Simulation summary

PBE run on (110) L10 FeNi surface, 5.2 Å film (remark: doubtful) finished: spin polarisation of the electronic states near the Fermi level = -64.06 %